- AlNbHfC (P6̄m2, no. 187), P6̄m2 ordering, 33% unlike pairs: MACE-MPA-0 (machine-learned potential) Voigt–Reuss–Hill shear modulus 89.32 GPa, Young's modulus E in the Hill approximation 223.5 GPa, Γ-point frequency of the computational cell's topmost phonon branch 510.4 1/cm, energy per atom referenced to the P3̄m1 atomic arrangement 19.48 meV/atom
- Pt₃Pd (Pmmm, no. 47): EAM (force field) Voigt–Reuss–Hill shear modulus 64.27 GPa, Young's modulus E in the Hill approximation 179.2 GPa, polycrystalline Poisson's ratio ν (Hill average) 0.394, polycrystalline P-wave velocity 4.369 km/s, polycrystalline shear wave velocity 1.826 km/s, elastic-constant Debye temperature TD 249.9 K
- Mg₂Hf (Fd3̄m, no. 227): MACE-MPA-0 (machine-learned potential) Voigt–Reuss–Hill shear modulus 37.87 GPa, Young's modulus E in the Hill approximation 97.05 GPa, elastic stiffness constant C11 124.5 GPa, elastic stiffness constant C12 48.76 GPa, elastic stiffness constant C44 37.86 GPa, polycrystalline Poisson's ratio ν (Hill average) 0.281
- BaHF (F-43m): PET-MAD-S 1.6 (machine-learned potential) Voigt–Reuss–Hill shear modulus 25.41 GPa, Young's modulus E in the Hill approximation 63.51 GPa, elastic stiffness constant C11 69.54 GPa, elastic stiffness constant C12 28.69 GPa, elastic stiffness constant C44 29.40 GPa, polycrystalline Poisson's ratio ν (Hill average) 0.250